Computed values

Crystal	Space group	Case	Method	Result
HfTiCu	P4/mmm, tetragonal	Zr-on-Hf substitution (ZrHf), 1 in every 8 substituted	HSE06	density of states within about 0.4 eV of the Fermi energy 0.432 states/eV per atom
SnSi3C2Ge2	P3m1, trigonal	neutral Si vacancy (VSi) (site 6 of 6), pure-element reservoirs, 48-atom supercell	r2SCAN	defect formation energy 1.9 eV
B2 VRu	Pm-3m, cubic	Nb-on-vanadium substitution (Nb_V), 1 in every 16 substituted	r2SCAN	cell parameter a 2.999 Å; average distance from the dopant site to its 8 nearest neighbors 2.703 Å; change in average atomic volume 1.261 %
Cd2SnBr6	C2/m, monoclinic	-	rVV10	arithmetic mean of the Voigt and Reuss shear moduli 8.46 GPa; Young's modulus (Voigt–Reuss–Hill average) 22.33 GPa; VRH Poisson's ratio 0.319